Computed values

| Formula | System | Method | Remark | C 1s XPS binding energy referred to the vacuum level of the surface before adsorption and calibrated to a single measured peak [eV] |
|---|---|---|---|---|
| dehydrated amorphous SiO₂ with strained, exposed Si sites and 1.4 free OH/nm² | C atom (in C3H5O2; bonded to 2 H and 2 C) of reacted EtCOOH (split into C3H5O2 (on Si) and H (on O)), coverage 0.69 × 10¹⁴ cm⁻² | PBEsol ΔSCF on r²SCAN+rVV10 geometries | its lab check passed, but had no case like this; one small patch, and a learned potential made the glass; the surface is metastable, as it has a lower form; other products may be lower | 291.44 |